compound; case; theory; remark; electronic adsorption energy ΔE_ads, exothermic negative [eV]
SiF4 on bare low-quartz SiO2(0001) with siloxane bridges; coverage 0.70 per nm², intact; RPBE-D3//r2SCAN+rVV10; not checked against measurements; -0.21